PdAgCsF₆ (No. 149) / r²SCAN / V/N: 21 Å³/atom